DFT results

monoclinic La2Rh2Ag (space group P2/m), +2.4% biaxial strain in the (001) plane, other dimensions held by PET-MAD-S 1.6 (machine-learned potential) -> min. optical phonon freq. at Γ (imag. as negative) 48.67 cm^-1